Computed values

1. YAu3 (space group Pmmn): r²SCAN volume 20 Å³ per atom
2. Sr2Bi2O5 (space group Pnma): SCAN formation energy -2.0 eV per atom
3. LiSrAl3N4 (space group P-1), structure relaxed at the r²SCAN level: evGW0 calculated band gap 5.0 eV; vs measured: optical gap = 4.7 eV
4. B1 CaSe: HSE06 lattice constant a 5.940 Å; vs measured: a = 5.932 Å (B1)